crystal & space group & system & method & remark & result \\
\hline
tetragonal Rb₃MnO₄ & I4̄2m, no. 121 & at 1 GPa & PBEsol+U & - & magnetic moment per atom 0.25 μB/atom \\
SrCa2Cr3Ni3P6 & F222 & at 6 GPa & DFT-r2SCAN & - & maximum distance from Sr to its first-shell neighbors 3.251 Å; (V − V0)/V0 -7.695 % \\
cubic YbSe & Pm3̄m, no. 221 & on the lattice of PuSe & SevenNet-l3i5 (machine-learned potential) & without LO-TO splitting & highest phonon wavenumber at q = 0 (without LO–TO splitting) 84 cm-1 \\
tetragonal Ti₄CuAl & P4/mmm, no. 123 & - & EAM (force field) & - & elastic stiffness constant C44 50.89 GPa; ν (Hill average) 0.357; longitudinal wave speed cL in a polycrystal 4.906 km/s; polycrystalline shear wave velocity 2.313 km/s; Debye temperature ΘD from the average sound velocity 303.1 K \\
hexagonal Hf₂RuAl₃ & P6₃/mmc, no. 194 & - & AM05 & - & average DOS within approximately ±0.4 eV of the Fermi level 0.757 states/eV per atom \\
monoclinic BaAl₄Se₇ & C2/c, no. 15 & - & MACE-MPA-0 (machine-learned potential) & - & formation energy per atom -1.07 eV atom⁻¹ \\
rhombohedral B₃N₂As & R32, no. 155 & -1.5% biaxial strain in the (0001) plane & rVV10 & - & theoretical energy gap 0.94 eV \\
hexagonal Zr₄SnC₂Se & P6̄m2, no. 187 & - & SevenNet-l3i5 (machine-learned potential) & - & elastic stiffness constant C44 63.22 GPa; ν (Hill average) 0.305; longitudinal wave speed cL in a polycrystal 5.733 km/s; polycrystalline shear wave velocity 3.037 km/s; Debye temperature ΘD from the average sound velocity 389.3 K \\
WPdSi & Pnma & - & DFT-HSE06 & - & theoretical energy gap 0.00 eV \\
ZrRu5Si4 & P4/mmm & +2.25% shear strain between [001] and [100] & CHGNet 0.3.0 (machine-learned potential) & - & strain-induced change in total energy 0.416 meV/atom; shear component of the stress tensor 0.463 GPa \\
trigonal Hf₂Co₃Si₄ & P3̄m1, no. 164 & - & AM05 & - & average DOS within approximately ±0.2 eV of the Fermi level 0.709 states/eV per atom \\
Zn2OCl2 & Fddd & +0.5% uniaxial strain along [001] & DFT-HSE06 & - & theoretical direct band gap 3.967 eV; hole effective mass mh* harmonically averaged over directions 1.329 m0; strain-induced change in total energy 0.039 meV/atom; σ (uniaxial, tension positive) 0.404 GPa \\
hexagonal CO₂ & P6₂22, no. 180 & - & DFT-r2SCAN & - & electron effective mass 1.23 m0 \\
Mn5C3 & I4/mcm & on the lattice of Mn5B3 & DFT-r2SCAN & doubtful: a control may not isolate what it is meant to, or may not be quite as described & magnetic moment per atom 1.41 μB/atom \\
tetragonal LaRhSiP & P4/nmm, no. 129 & - & DFT (LDA) & - & average DOS within approximately ±0.2 eV of the Fermi level 0.406 states/eV per atom \\
orthorhombic KBa₂BiO₅ & Immm, no. 71 & - & DFT-HSE06 & - & atomic volume 18.7 A^3/atom \\
cubic Cu₃IrIn₈ & Pm3̄m, no. 221 & at 3 GPa & mTASK & doubtful & average DOS within approximately ±0.4 eV of the Fermi level 0.357 states/eV per atom \\
monoclinic Sr₂NbN₃ & C2/c, no. 15 & -1% biaxial strain in the (001) plane & M08-HX & doubtful: the step to a band edge, which was taken from another method's bands, may not hold here & theoretical energy gap 5.61 eV \\
tetragonal AgAlTiSe₄ & I4̄, no. 82 & - & DFT-HSE06 & - & theoretical direct band gap 2.353 eV; 50th-percentile optical transition energy 5.161 eV \\
W3S2Se4 & P3m1 & +1.5% uniaxial strain along [11-20], other dimensions held & rev-vdW-DF2 & - & theoretical energy gap 0.59 eV \\
orthorhombic PbAg₂SnS₄ & I222, no. 23 & - & DFT (LDA) & - & theoretical direct band gap 0.658 eV \\
monoclinic Ti₂Ta₂Nb₂C₃ & C2/m, no. 12 & +1.5% biaxial strain in the (001) plane & DFT-PBEsol & - & atomic volume 13.6 A^3/atom \\
body-centered cubic Ar & - & - & GLLB-SC & doubtful & hole effective mass mh* harmonically averaged over directions 4.644 m0 \\
YV2Ru3 & P4/mmm & - & DFT-PBEsol & - & formation energy per atom -0.23 eV atom⁻¹ \\
triclinic C₃₂H₂₆P₂O₄ & P1̄, no. 2 & - & r2SCAN+D3(BJ) & - & electron effective mass 2.23 m0 \\
Ba5As3 & P63/mcm & - & DFT-PBEsol & - & theoretical energy gap 0.00 eV \\
K2SrCd2Te4 & C2/m & -2.4% biaxial strain in the (010) plane, other dimensions held & DFT-PBEsol & - & electron effective mass 0.18 m0 \\
monoclinic In₃GaPSb₃ & Pm, no. 6 & - & optB88-vdW & doubtful: it includes the strain energy of another functional's geometry & formation energy per atom -0.11 eV atom⁻¹ \\
trigonal V₂Sn₃S₆Se₄ & P3m1, no. 156 & - & rev-vdW-DF2 & - & formation energy per atom -0.54 eV atom⁻¹ \\
rhombohedral Ag₃AuS₂ & R32, no. 155 & - & DFT-r2SCAN & - & formation energy per atom -0.12 eV atom⁻¹ \\
orthorhombic Al₆N₃P₂As & Pmm2, no. 25 & at 8 GPa & DFT-PBEsol & - & atomic volume 11.8 A^3/atom \\
trigonal Li₂MoF₆ & P312, no. 149 & -1.5% biaxial strain in the (0001) plane, other dimensions held & DFT-r2SCAN & - & average nearest-neighbor distance 1.973 Å; shortest bond length from F to its first coordination sphere 1.963 Å; maximum distance from F to its first-shell neighbors 2.032 Å \\